DFT results

Au6Ge2Sb in C2/m, No. 12 by r²SCAN → interband part of Im ε(ω) at a photon energy of 0.5 eV 157, interband part of Im ε(ω) at a photon energy of 0.75 eV 92, interband part of Im ε(ω) at a photon energy of 1 eV 63, interband part of Im ε(ω) at a photon energy of 1.25 eV 49, interband part of Im ε(ω) at a photon energy of 1.5 eV 36, interband part of Im ε(ω) at a photon energy of 2 eV 22